Calculated properties

Compound & Case & Functional & Remark & Initial-state part of the Sn 3d5/2 shift (relative to Sn bonded to 4 N in gaseous Sn(NMe2)4) [eV] \\
\hline
OH/H-terminated Si(100)-(2×1) (one of each per dimer, all OH on the same side of the dimer row) & Sn atom (in C6H18N3Sn; bonded to 3 N, and to O of the surface) of the adsorbed product of the step O-H* + Sn(NMe2)4 → O-Sn(NMe2)3* + HNMe2, coverage 0.85 per nm² & r²SCAN ΔSCF on r²SCAN+rVV10 geometries & not checked against measurements; the surface is metastable, as it has a lower form; the product may have lower forms & 1.01 \\